DFT results

compound & space group & case & method & remark & result \\
\hline
RuPt$_8$(110) & I4/mmm, No. 139 & 17.6 Å thick layer & GAM & - & density of electronic states g(E) within roughly 0.2 eV on either side of the Fermi level 1.916 states/eV per atom \\
HfFe$_2$Ge & Fm-3m, No. 225 & - & PBEsol & - & min. optical phonon freq. at Γ (imag. as negative) 196.2 cm⁻¹ \\
Hg$_3$S$_2$Te(010) & Cc, No. 9 & 13.0 Å thick layer & HSEsol & - & calculated E$_g$ (direct) 0.970 eV \\
SrNi$_4$O$_8$ & R-3m, No. 166 & - & PBEsol & doubtful: the cell's symmetry or starting geometry may have kept it from a lower structure & density of electronic states g(E) within roughly 0.4 eV on either side of the Fermi level 0.647 states/eV per atom; maximum local spin moment 0.993 Bohr magnetons \\